Q: What does DFT-PBEsol give for hexagonal RbCdCO<sub>3</sub>H (P-6m2, #187)?
A: The conduction-band effective mass is 0.33 m₀.

Task: estimate the DFT-PBEsol result for hexagonal CsS<sub>2</sub>Sc (P6<sub>3</sub>/mmc, #194).
Answer: conduction-band effective mass 0.52 m₀

Task: estimate the vdW-DF-C09 result for Ba2PbTiO6 (Fm-3m) (+1% biaxial strain in the (001) plane) (remark: doubtful).
Answer: conduction-band effective mass 0.35 m₀

Task: estimate the DFT-PBEsol result for hexagonal NaNbS<sub>2</sub> (P-6m2, #187) (ε<sub>biax</sub> = -1% in the (0001) plane).
Answer: conduction-band effective mass 0.49 m₀